First-principles data

[DFT (PBEsol)] OH-terminated α-cristobalite SiO₂(101) with 4.9 single Si-OH groups per nm², band of the bend of CH bonded to two C and Ru (mixed with the C-C stretch of CH bonded to two C and Ru; the 4th highest in wavenumber of 5 such; 2 modes per cell) at the reacting site after the step O-H* + RuCp2 → O-Ru(C5H5)* + CpH, 1.6 nm² cell (remark: not checked against measurements; the product may have lower forms): IR intensity per cell from the dynamic dipole normal to the surface = 87 km/mol
[DFT (PBEsol)] clean Si(001)-2×1, band of the wag of GeH2 bonded to Ge and Si (one mode per cell) at the reacting site after the step Ge2H6(g) → Ge2H5* + H* (at neighbouring atoms of two dimers in one row (bare Si and bare Si)), 2.4 nm² cell (remark: not checked against measurements; the product may have lower forms): IR intensity per cell from the dynamic dipole normal to the surface = 32 km/mol